With r2SCAN+rVV10, we obtain for the reaction SiH3(NiPr2) → SiH2(NiPr2)* + H* (SiH3(NiPr2) = (diisopropylamino)silane) at a full inhibitor layer of (dimethylamino)trimethylsilane (bound by SiMe3(NMe2) → SiC5H14N* + ½ H2; 2.0 per nm²) on bare Mo(110) surface (1.54 nm² cell) (remark: not checked against measurements; other bonds change too; the inhibitors move aside, over an unknown barrier) an energy change of reaction from isolated reactants to adsorbed products of -3.11 eV.
Calculations on the reaction [C2H3O2]* + Ru(EtCp)(dmpd) → dmpd* + [C2H3O2]Ru(EtCp) (Ru(EtCp)(dmpd) = (2,4-dimethylpentadienyl)(ethylcyclopentadienyl)ruthenium) at a full inhibitor layer of acetic acid (bound by AcOH + OH* → C2H3O2* + H2O; 3.4 per nm²), less one molecule per cell, on amorphous SiO2 surface bearing 4.1 OH groups per nm² (1.45 nm² cell) with HSE06-D3(BJ)//r2SCAN+rVV10 (remark: not checked against measurements; one patch of a glass that a learned potential made; the slab has a lower form) yield an overall reaction energy, separated reactants to separated products of 2.00 eV.
Calculations on the reaction AlF* → Al* + F* on Rh(211) with optB88-vdW//rev-vdW-DF2 (remark: this method puts whole depositions too far uphill) yield a reaction energy E_rxn, non-interacting separate adsorbates of 1.25 eV.
With RPBE//rev-vdW-DF2, we obtain for the reaction CH3NC(CH3)O* → CH3C(O)NCH2* + H* on Ir(111) (remark: not checked against measurements) a reaction energy E_rxn, non-interacting separate adsorbates of 0.20 eV.
With r2SCAN+rVV10//rev-vdW-DF2, we obtain for the reaction CH2CHCH2* → CH2CHCH* + H* on Co/Si-terminated CoSi(100) (remark: not checked against measurements; the slab's lower magnetic state isn't used) a reaction energy E_rxn, non-interacting separate adsorbates of 0.47 eV.
Calculations on (CH3)3CN loss from WO((CH3)3CN)* to give WO* + (CH3)3CN* on tungsten (110) with optB88-vdW//rev-vdW-DF2 (remark: this method puts whole depositions too far uphill) yield a reaction energy E_rxn, non-interacting separate adsorbates of 0.08 eV.
Calculations on the reaction NH2* → NH* + H* on Si-terminated MnP-type RhSi(011) (axes b < a < c) with optB88-vdW//rev-vdW-DF2 (remark: not checked against measurements) yield a reaction energy E_rxn, non-interacting separate adsorbates of 1.23 eV.
With RPBE//r2SCAN+rVV10, we obtain for the reaction GeH2* → GeH* + H* (decomposition of an adsorbed fragment; the group's H moves to a surface Ge atom that is two bonds from its site) bridging the two atoms of one dimer (Ge and Ge) on otherwise clean germanium (001)-(2×1) surface (2.56 nm² cell) (remark: not checked against measurements) a reaction energy of -0.13 eV.
With RPBE//r2SCAN+rVV10, we obtain for the etch step *NiBr + *Br → NiBr2(g) (the Ni is an adatom, and takes Br from the terrace) on NiAl(110) at a terrace Br density of 1.1 per nm² (0.92 nm² cell) (remark: not checked against measurements; the open-shell product is less sure) an energy of reaction with the products at infinite separation of 1.69 eV, a reaction energy of the product desorption step of 1.78 eV and a desorption energy of the gaseous product relative to its most stable adsorbed state found of 1.88 eV.
Calculations on the reaction MoCp2H2 → MoH(C5H5)2* + H* (MoCp2H2 = bis(cyclopentadienyl)dihydridomolybdenum) on bare Co(0001) surface (0.84 nm² cell) with rev-vdW-DF2//r2SCAN+rVV10 (remark: not checked against measurements) yield a reaction energy to the adsorbed products relative to the separated reactants (annealed surface) of -2.02 eV.
With optB88-vdW//rev-vdW-DF2, we obtain for H atom transfer from adsorbed CH3NHCH2CH2N(CH3)CH3 to the Si-terminated CoSi2(111) surface, leaving CH3N(CH3)CH2CH2NCH3* (remark: not checked against measurements) a reaction energy E_rxn, non-interacting separate adsorbates of -0.15 eV.
Calculations on the reaction Ru(chd)(CO)3 → Ru(CO)3* + chd* (with further changes of bonds; Ru(chd)(CO)3 = tricarbonyl(1,3-cyclohexadiene)ruthenium) on pristine C54-TiSi2(001) (1.57 nm² cell) with optB88-vdW//r2SCAN+rVV10 (remark: not checked against measurements; other bonds change too; the slab has a lower form) yield an energy change of reaction from isolated reactants to adsorbed products of -2.63 eV.
Calculations on the reaction AlF2I* → AlFI* + F* on Al/Rh-terminated RhAl(110) with r2SCAN+rVV10//rev-vdW-DF2 (remark: this method puts whole depositions too far uphill; a pose with a barely broken bond is lower) yield a reaction energy E_rxn, non-interacting separate adsorbates of 0.42 eV.
With r2SCAN on r2SCAN+rVV10 geometries, we obtain for the reaction Si-H + HF → Si-F + H2 of one molecule with one Si-H bond in amorphous Si52N56H16 (a model of Si-rich SiN:H at 13 at.% H concentration) (at one 1.49 Å bond picked for a low transition state, with the attacked Si bonded to 1 H, 2 N and 1 Si, and the leaving H to 1 Si) (remark: the same calculation in r2SCAN+rVV10 missed its lab check on reaction energies; the glass is a bond-switching model) a reaction energy ΔE (from the isolated molecule and bare glass, byproduct released as gas, negative if favorable) of -1.47 eV.
Calculations on the reaction AsH3(g) → AsH2* + H* (dissociative adsorption) at the two atoms of one dimer (bare Si and bare Si) on clean Si(001)-2×1 with a single Ga atom immediately beneath the site (2.36 nm² cell) with RPBE//r2SCAN+rVV10 (remark: not checked against measurements) yield an energy change on going from the separated reactants to the product of -1.84 eV.
Calculations on the etch step *Ru + *O → RuO(g) (the Ru is an adatom, and takes O from the terrace) on Ru(0001) with 1.0 O per nm² on its terrace (1.01 nm² cell) with r2SCAN+rVV10 (remark: not checked against measurements; its electronic state is in doubt; the open-shell product is less sure) yield an energy of reaction with the products at infinite separation of 5.48 eV, a reaction energy of the product desorption step of 5.15 eV and a desorption energy of the gaseous product relative to its most stable adsorbed state found of 5.30 eV.